According to HSE06, LaAu2Zn2B [P4/mmm] (at the lattice parameters of LaRh2Zn2B) has a calculated energy gap of 0.00 eV.

According to r²SCAN, BeGePAs [Cc] has an average electron effective mass of 0.33 m_0.

According to HSE06, Ta2CrCo [I4/mmm] has a V/N of 14.6 Å3/atom.

At the MACE-MPA-0 (machine-learned potential) level, V2WO8 [Cm] shows a Voigt–Reuss–Hill shear modulus of 50.14 GPa, a polycrystalline Young's modulus (Hill) of 126.7 GPa, a Poisson's ratio (Voigt–Reuss–Hill average) of 0.263, a polycrystalline P-wave velocity of 5.808 km/s, a speed of sound (shear waves, polycrystal) of 3.292 km/s and an elastic Debye temperature θ_D of 457.7 K.

According to PBEsol, Sr2BN2Br [R-3m] has a formation energy from the elements of -1.50 eV per atom.

At the PBEsol level, Mo2Ru3RhSi2 [I4mm] shows a V/N of 13.3 Å3/atom.

According to r²SCAN, Ir5Pt3 [P4/mmm] has a lattice parameter along the a axis of 2.741 Å, a c-axis lattice parameter of 15.57 Å, a ρ of 21.95 g cm⁻³ and an average nearest-neighbour interatomic distance of 2.700 Å.

According to r²SCAN, MgHg2Se2Te [Cmc21] has an average lattice thermal conductivity at room temperature of 0.469 W m-1 K-1 and an average lattice thermal conductivity of the isotopically pure crystal at room temperature of 0.474 W m-1 K-1.

According to PET-OMat-S (machine-learned potential), SrPbTeO6 [P312] has a V/N of 15.9 Å3/atom.

At the B1WC level, B2NP [Pmn2_1] shows a calculated energy gap of 1.19 eV.

According to B3LYP, ilmenite nickel titanium oxide (remark: not the ground state) has a highest spin moment of any atom of 1.712 μ_B. When it is measured, the ordered moment is 2.2 μB (trigonal, for Ni, 4.2 K).

According to PBEsol, IrNiGeSi [Pmc2_1] (remark: without LO-TO splitting) has a highest optical phonon frequency at Γ of 399 cm^-1.

According to r²SCAN, Y2In2S [R-3m] has a lattice parameter along the a axis of 3.740 Å, a c-axis lattice parameter of 32.87 Å, a ρ of 5.499 g cm⁻³, an average nearest-neighbour interatomic distance of 2.752 Å, a minimum first-shell distance around Y of 2.710 Å and a maximum first-shell Y–neighbour separation r_max of 2.710 Å.

According to HSE06, PbCdSn2Te4 [Pmmm] has a V/N of 31.6 Å3/atom.

According to PBEsol, CsLi2N [P1] has a lowest zone-center optical phonon frequency (negative if imaginary) of 66.40 cm^-1.

According to PBEsol, KGeSb [R3m] (remark: without LO-TO splitting) has a highest optical phonon frequency at Γ of 217 cm^-1.

According to PBEsol, monoclinic hafnium molybdate [C2/c] has an ε(0) of 13.0.

According to LDA, LaAuPdIn [R3m] has a D(E) averaged from about 0.2 eV below to about 0.2 eV above E_F of 0.640 states/eV per atom and an average Fermi velocity of 5.192 10⁵ m/s.

At the AK13 level, TiSi3C4 [P-4m2] shows an average electron effective mass of 0.42 m_0.

At the r²SCAN level, SrGa2Ge2 [P-3m1] shows a formation energy from the elements of -0.39 eV per atom.

According to optB88-vdW, Cu2ZnSnS4 [I-42m] (remark: doubtful: the gap is so narrow that the bands may be crossed or inverted) has a calculated energy gap of 0.06 eV.

At the r2SCAN+D3(BJ) level, NbZr2S3Te3 [Cm] shows an avg. NN distance at the Nb site (3 neighbors) of 2.474 Å.

According to HSE06, AgGa2S3I [Cm] has a lattice parameter along the a axis of 12.91 Å, a b lattice parameter of 3.757 Å, a c-axis lattice parameter of 7.334 Å, a ρ of 4.443 g cm⁻³, an average nearest-neighbour interatomic distance of 2.355 Å and a conventional unit-cell parameter β of 98.76 deg.

According to HSE06, CsRbLi3I5 [Cm] has a lowest zone-center optical phonon frequency (negative if imaginary) of 19.56 cm^-1.